Simulation summary

formula  space group  case  functional  remark  result
a C dangling bond (backed by three Si) near the interface of Al2O3 on 4H-SiC(0001)  -  1.0 Å into the 4H-SiC from interface 2, the C face, (000-1), of 4H-SiC against Al2O3, total charge 0, reaction: among the atoms of C• + H2, a step that breaks C-H and Al-H and forms C-H, Al-H and Al-H  LC-ωPBE  one path at one site in one model; the dangling bond's spin starts on another atom; an end point may not be fully relaxed; the path dips below its start; the same calculation in HSE06 missed its lab check  reaction energy, ΔE -0.51 eV
LuIrSn  P-62m  r²SCAN geometry  GGA-PBEsol  -  ρ₀λ product along a (constant mean free path approximation) 26.2 ×10⁻¹⁶ Ω m²; ρ₀λ product along c (constant mean free path approximation) 9.97 ×10⁻¹⁶ Ω m²; resistivity times electron mean free path (same λ for all states, from the directional mean of the conductivity) 17.0 ×10⁻¹⁶ Ω m²
Rh single atom on defective free-standing graphene with one C vacancy  -  -  HSE06+rVV10 on r²SCAN+rVV10 geometries  not checked against measurements; leaving the opening costs more  through-plane migration barrier across the sheet from the landing site 4.00 eV
intermediate of the gas-phase ligand exchange Cu(hfac)(vtms) + AlH3 → CuH(vtms) + AlH2(hfac)  -  singlet, with both the old and the new bonds; hfac: hexafluoroacetylacetonate, vtms: vinyltrimethylsilane, SiC5H12  ωB97M-V//ωB97X-D3(BJ)  not checked against measurements  relative enthalpy at 298 K (vs. separated reactants) -142.0 kJ mol⁻¹
an isolated pair of neutral S and Lu atoms  -  lowest electronic state found, relative to the separate atoms  scalar-relativistic MP2  not checked against measurements; less sure, as one determinant describes the pair poorly  interaction potential at an internuclear distance of 1.1 Å 75.43 eV; interaction potential at an internuclear distance of 1.2 Å 48.47 eV
clean InP(110) surface  -  reaction Al (adatom) + In (top layer) → Al (top layer) + In (adatom) (an adatom's exchange into the top layer), 1.47 nm² surface cell  rev-vdW-DF2//r²SCAN+rVV10  not checked against measurements  ΔE_rxn -0.93 eV; ΔE_r (product at best site found) -1.03 eV
elementary step C2H5* → C2H4* + H* on the Ru/Si-terminated (110) surface of RuSi in the CsCl structure type  -  -  r²SCAN+rVV10//rev-vdW-DF2  the same calculation in rev-vdW-DF2 missed its lab check  transition-state energy relative to the adsorbed reactant 0.77 eV
CH3C(C)NC(CH3)NC(CH2)CH2(ads) → CH3C(N)NC(CH2)CH2(ads) + CH3CC(ads) on Cu(111)  -  -  harmonic transition-state theory on optB88-vdW//rev-vdW-DF2  the same calculation in rev-vdW-DF2 missed its lab check on barriers  log10 k_fwd (s⁻¹) at 200 °C 3.6; log10 k_fwd (s⁻¹) at 300 °C 5.3; log10 k_fwd (s⁻¹) at 400 °C 6.6; log10 of the reverse rate constant in s⁻¹ at 300 °C, per site at unit coverages 4.1
H-terminated Si(100)-(2×1) (one H per dimer atom)  -  band of the N-C stretch of CH3 bonded to N (mixed with the C-C stretch of CH3 bonded to C; 2 modes per cell) at the reacting site after the step Si-H* + Hf(NEtMe)4 → Si-Hf(NEtMe)3* + HNEtMe, cell area 1.2 nm²  rev-vdW-DF2  not checked against measurements; the product may have lower forms  infrared band strength per cell for out-of-plane polarisation 6.0 km/mol
methylated amorphous SiO2 (a model of SiOCH), with 2.8 Si-CH3 and 1.4 OH per nm², carrying the product of O-H* + Mo(NtBu)2(NMe2)2 → O-Mo(NtBu)2(NMe2)* + HNMe2  -  reaction Mo(NtBu)2(NMe2)* + H2 → MoH(NtBu)2* + HNMe2, 1.45 nm² supercell, gas pressure 10 Pa  transition-state theory on optB88-vdW//r²SCAN+rVV10  not checked against measurements; one patch of a glass that a learned potential made; the reference surface relaxed to a lower form; the slab may have a lower form  Arrhenius E_a of the reaction from the adsorbed state at 250 °C 1.34 eV; log10 of the first-order rate constant for reaction of the adsorbed species, in s⁻¹, at 250 °C -2.4; log10 of the rate constant of the reverse reaction in s⁻¹ at 250 °C 0.1; Arrhenius activation energy of the gaseous product's desorption step, 250 °C 1.03 eV; log10 of the first-order rate constant for desorption of the gaseous product in s⁻¹ at 250 °C 7.5; log10 of the reaction probability at 250 °C -15.5
Co at the (11-21)[1-100] symmetric tilt grain boundary in hcp Ru  -  taking the place of ruthenium atoms, 2.39 solute atoms per square nanometre  LDA + Landauer transport  the same calculation in r2SCAN missed its lab check on pure metals' clean boundaries; what a magnetic solute adds depends strongly on the functional; the functionals differ on the solute's moment; may not be converged; its magnetic state is unsure  added area-specific resistance vs. the undoped boundary 0.030 fΩ m²; AR 0.426 fΩ m²; ⟨R⟩, average electron reflection probability 40.0 %; Landauer conductance divided by cross-sectional area 0.9406 ×10¹⁵ S/m²
step in which adsorbed AlH(CH3)2Br and adsorbed ScBr2 react to give adsorbed Al(CH3)2Br and adsorbed ScHBr2 on Al/Sc-terminated Al3Sc(111)  -  -  RPBE//rev-vdW-DF2  the saddle is only one stage's, and another may be higher; the barrier may be too low, as DFT didn't follow the whole path; DFT didn't follow the whole path  activation energy relative to the separately adsorbed reactants 0.14 eV
reduced-density amorphous InGaZnO4 (ρ = 5.24 g cm⁻³)  -  O atom (bonded to 2 In and 2 Zn at 1.98 to 2.19 Å), defect-free, melt-quenched sample 2  LAK on r²SCAN geometries  such values missed their lab check; a learned potential made the glass  ¹⁷O quadrupole coupling constant (C_Q) -1.95 MHz
amorphous ternary oxide containing indium and gallium in a mole ratio of 2 to 1  -  O atom (bonded to 2 In and 1 Ga; to 3 In without the defect; 2.41 Å from the defect) at an O vacancy holding two H (charge 0; as two H on metals; the missing O was bonded to 4 In; nearest metals In at 2.1 Å, In at 2.2 Å, In at 2.6 Å, In at 2.6 Å and In at 3.5 Å)  r²SCAN  not checked against measurements; a learned potential made the glass; with the core hole its sign may differ  O 1s binding energy shift without final-state effects, relative to the O average in the defect-free film -0.04 eV; initial-state oxygen 1s core-electron binding energy minus that of the same atom without the defect 0.22 eV
amorphous In-Ga oxide (In:Ga = 1:2)  -  O atom (bonded to 2 In and 1 Ga; to 2 In and 2 Ga without the defect; 3.52 Å from the defect) at an O vacancy holding one H (charge -1; as H on metal; the missing O was bonded to 4 In; nearest metals In at 2.0 Å, In at 2.1 Å, In at 2.2 Å, In at 2.8 Å and Ga at 3.3 Å)  HSE06 on r²SCAN geometries  such values missed their lab check; a learned potential made the glass; metals trap two of the electrons, and in HSE06 such forms are almost never as stable as charge +1  ¹⁷O quadrupole coupling constant (C_Q) 5.27 MHz
Ni3In2S2 shandite  -  -  r²SCAN  -  hexagonal lattice constant a 5.375 Å; c (hexagonal axes) 13.504 Å
Ti at the Σ3 (111)[1-10] symmetric tilt grain boundary (coherent twin) in fcc Ir  -  substituting for Ir, 1.3 solute atoms per nm²  r²SCAN  -  shortest Ti–Ir interatomic distance 2.69 Å; q_Bader(Ti solute) 1.62 e; grain boundary expansion relative to the clean boundary, measured along the boundary normal 0.00 Å
w-Al0.67Sc0.33N(0001) capacitor (Pt(111) electrodes, shorted, V = 0)  -  8 cation planes thick, ordered alloy with zigzag chains of the rarer cation, fcc Pt strained to fit the film, abrupt single-domain model, with 1/3 N added for each outermost cation at its top interface, polarized toward the top interface, at the interface that the polarization points away from  r²SCAN+rVV10  not checked against measurements  density of atomic contacts across the interface between film-side Al and electrode-side Pt 21.7 per nm²; minimum d(Al–Pt) across the interface (film Al, electrode Pt) 3.03 Å; average contact length d_avg from aluminum in the film to platinum in the electrode 3.05 Å
aluminum(III) oxide  R-3c  corundum phase, under uniaxial tensile stress in the [0001] direction  r²SCAN  -  σ_true at 1% tensile strain 4.62 GPa; σ_true at 2.5% tensile strain 11.5 GPa; σ_true at 5% tensile strain 22.5 GPa; σ_true at 7.5% tensile strain 33.1 GPa; σ_true at 10% tensile strain 43.1 GPa; σ_true at 12.5% tensile strain 52.3 GPa
wet-etch step in which H3PO4 in water breaks the Si-O bond of the SiO2 cluster model SiF3-OSiH3  -  3 extra explicit H2O, [etchant] = 1 M, associative pathway  ωB97M-V/SMD//B3LYP-D4  this method missed its lab check  free energy of activation ΔG_act (25 °C, max. rise from reactants or any prior minimum) 49.6 kJ mol⁻¹; log10 of the per-bond transition state theory rate in s⁻¹ at 25 °C in 1 M etchant 4.1; log k_2 (Eyring, per bond, k_2 in M⁻¹ s⁻¹, 25 °C, infinite dilution) 4.1
bulk HfF4  C2/c  etch reaction HfF4(s) + 3 HCOOH(g) → HfF(HCOO)3(g) + 3 HF(g)  HSE06-D3(BJ)//r²SCAN+rVV10  only r2SCAN+rVV10 has a lab check's verdict  overall ΔE per removed atom 2.86 eV
V_GaH_3 near the interface of amorphous Al2O3 on amorphous InGa3Zn2O8  -  2.2 Å into the a-InGa3Zn2O8 from interface 1  HISS  one site in one model; includes a wider rearrangement of the stack; not checked against measurements  total energy gain from adding 3 free H atoms, charge state +2 throughout 14.24 eV; total energy gain from adding 3 free H atoms, charge state +1 throughout 13.28 eV; total energy gain from adding 3 free H atoms, charge state 0 throughout 13.62 eV; E_b relative to 3 free H atoms (positive if bound), E_F at the VBM of a-InGa3Zn2O8 15.65 eV; energy required to remove 3 H as free atoms, with E_F at the mid-gap of amorphous InGa3Zn2O8 13.62 eV
addition reaction WO2Cl2 + CH3OH → WO(CH3O)(OH)Cl2 in the gas phase  -  -  transition-state theory with Eckart tunneling on PBE0-D3(BJ)//ωB97X-D3(BJ)  not checked against measurements; may be far slower at low pressure  log10 of the bimolecular rate constant in cm³/(molecule·s) at 100 °C (high-pressure limit) -18.6; log10 of the bimolecular rate constant in cm³/(molecule·s) at 200 °C (high-pressure limit) -17.8; log10 of the bimolecular rate constant in cm³/(molecule·s) at 300 °C (high-pressure limit) -17.3; log10 of the bimolecular rate constant in cm³/(molecule·s) at 400 °C (high-pressure limit) -16.8
hydroxylated monoclinic ZrO2(-111), with 4.5 bridging OH per nm²  -  reaction O-H* + InMe3 → O-InMe2* + CH4 (first ligand exchange), 1.33 nm² supercell  r²SCAN+rVV10  -  highest occupied level of the slab relative to the vacuum level before the reaction -6.53 eV; E_LUMO − E_vac of the slab before reaction -2.10 eV; Δμ_⊥ per cell (TS minus unreacted surface, positive toward vacuum) 0.07 e Å